Simulation summary

formula & system & method & remark & C_Q (e²qQ/h) of ¹¹⁵In [MHz] & electric field gradient asymmetry parameter \\
\hline
low-density a-InGaZnO$_4$ model with ρ = 5.24 g·cm⁻³ & In atom (bonded to 5 O; 3.80 Å from the defect) at an O vacancy (charge +2; the missing O was bonded to 2 In and 2 Zn; nearest metals In at 2.4 Å, Zn at 2.4 Å, Zn at 2.5 Å, In at 2.7 Å and Ga at 3.4 Å) & r2SCAN & such values missed their lab check, which had only other elements; a learned potential made the glass & 114 & 0.75 \\